Computed values

HSE06 run on monoclinic hafnium oxide (space group P21/c), Si_O defect, 4e site, 3 Hf + 1 O neighbors, mean distance 2.19 Å (remark: a charge may not be stable; a further charge may be stable) finished: lowest stable charge = -4 e